1. (101)-oriented alpha-cristobalite SiO2 with 4.9 Q3 Si-OH surface sites per nm², band of the O-H stretch of hydrogen-bonded OH bonded to Si (2 modes per cell) at the reacting site before the step B-O-H* + HfCl4 → B-O-HfCl3* + HCl (earlier: BCl3 binds at O-H and loses Cl as HCl, then H2O replaces the grafted group's Cl with OH, releasing HCl (twice)), cell area 1.6 nm²: GGA-PBEsol average bond length for the stretching mode 0.989 Å